Calculated properties

With PBEsol+DMFT, we obtain for BiSn2AuNi3 (space group P1, triclinic) a calculated VBM–CBM gap of 0.00 eV.
Calculations on Heusler AlPd2Sc(110) surface (t_film = 4.5 Å) with mBEEF yield an electronic DOS in a window of about ±0.2 eV centered on the Fermi energy of 0.571 states/eV per atom.
With TM, we obtain for ZnPdY (space group P31m, trigonal) an electronic DOS in a window of about ±0.4 eV centered on the Fermi energy of 0.664 states/eV per atom.
Calculations on a copper substitutional on manganese (Cu_Mn) in Fe2MnTi3 (space group P4/mmm, tetragonal) (1 out of 4) with r²SCAN yield an a of 2.950 Å, a lattice parameter c of 8.870 Å, an average bond length at the dopant site (8 nearest neighbors) of 2.594 Å and a volumetric strain based on volume per atom of -0.487 %.